DFT results

DFT (r2SCAN) gives VNi$_6$Bi (P4/mmm, No. 123) (remark: doubtful: the average over energy may be far from the value at the Fermi level itself, and can even change the other way) a density of states within about 0.2 eV of the Fermi level of 0.752 states/eV per atom.

WC predicts that FeSi-type PtAl (under biaxial strain of -1.6% in the (111) plane) has a density of states within about 0.2 eV of the Fermi level of 0.203 states/eV per atom.

hybrid DFT (HSE06) gives YTiO (P4/nmm) a density of states within about 0.2 eV of the Fermi level of 0.678 states/eV per atom.

HSEsol predicts that Nb$_3$V$_2$Cr (Cmmm, No. 65) (under biaxial strain of +3.6% in the (001) plane) has a density of states within about 0.2 eV of the Fermi level of 0.895 states/eV per atom, an energy relative to the unstrained cell of 34.57 meV/atom and a mean in-plane stress, positive in tension of 10.61 GPa.